- m-HfO2, complex of yttrium replacing hafnium and a copper interstitial defect, charge -1, spin 1/2, about C1 symmetry: r2SCAN on HSE06 geometries (remark: this charge is never the stable one) integrated spin density summed over all Cu sites 0.27 electrons, integrated spin density summed over all Hf sites 0.36 electrons, integrated spin density summed over all O sites 0.37 electrons, integrated spin density summed over all Y sites 0.00 electrons
- H-covered Ge(110) with one adatom bound to each topmost Ge, etch step (*Ge)(*GeH)2Ge• + NF3(g) → (*Ge)(*GeH)2GeF + NF2(g) (the dangling bond taking F from NF3), 1.36 nm² cell: rev-vdW-DF2//r2SCAN+rVV10 (remark: r2SCAN+rVV10 missed its lab check on barriers; semilocal DFT tends to lower or remove radicals' barriers) Ea (from the adsorbed state) 0.05 eV, ΔETS vs. isolated reactants -0.08 eV, Ea,rev (from adsorbed products) 2.12 eV, largest forward energy span between any two states of the reaction profile, including desorption 0.12 eV
- zincblende SiGe (F-43m, No. 216), complex of a germanium vacancy and an oxygen interstitial defect, an ordered alloy, net spin 0 μB at charge 0 and 1 μB at charge -1, in a metastable form at charge -1: DFT-r2SCAN (remark: such values missed their lab check) free-to-bound emission linewidth at 0 K (electron capture in charge state 0) 0.09 eV, FWHM at 0 K of the luminescence from hole capture by a centre of charge -1 0.08 eV
- HfN (Fm-3m), Rh migration by the vacancy mechanism, on N's site, paired with a vacancy of N: DFT-r2SCAN (remark: not checked against measurements; activation energies built on it missed their lab check) Em (3D) 3.26 eV, highest saddle-point energy for solute jumps, relative to the most stable solute–vacancy pair 2.48 eV